First-principles data

ilmenite-type CuVO3 (R-3) by r2SCAN+rVV10 => calculated density 5.53 g/cm3, cohesive energy of the solid 5.49 eV per atom
triclinic Li16Ni4MoO32P7 (P1) by r2SCAN+U => calculated density 3.00 g/cm3, decomposition energy (negative if stable) 63 meV atom⁻¹
CdI2-type hafnium diselenide by r2SCAN+D4 => calculated density 7.24 g/cm3, decomposition energy (negative if stable) -222 meV atom⁻¹; vs lab value: density 7.46 g/cm³
monoclinic Nb5Sc4CuO20 (P2/c) by r2SCAN => calculated density 4.98 g/cm3, decomposition energy (negative if stable) 23 meV atom⁻¹, cohesive energy of the solid 6.69 eV per atom
hexagonal tricopper arsenide (Cu3As) (P6_3/mmc) by r2SCAN => calculated density 8.60 g/cm3, decomposition energy (negative if stable) 59 meV atom⁻¹, cohesive energy of the solid 3.58 eV per atom, D(EF) 0.24 per eV per atom; vs lab value: Cu3As (hexagonal): density 8 g/cm³
orthorhombic BaB4C2N2 (Cmce) by r2SCAN => calculated density 3.13 g/cm3, decomposition energy (negative if stable) 9 meV atom⁻¹, cohesive energy of the solid 6.53 eV per atom
trigonal Rh19Ru8Ta (P3m1) by r2SCAN => calculated density 12.67 g/cm3, decomposition energy (negative if stable) 15 meV atom⁻¹, cohesive energy of the solid 5.86 eV per atom, D(EF) 1.05 per eV per atom
YAl3C3 (P63/mmc) by r2SCAN+rVV10 => calculated density 3.92 g/cm3, decomposition energy (negative if stable) -81 meV atom⁻¹, cohesive energy of the solid 5.98 eV per atom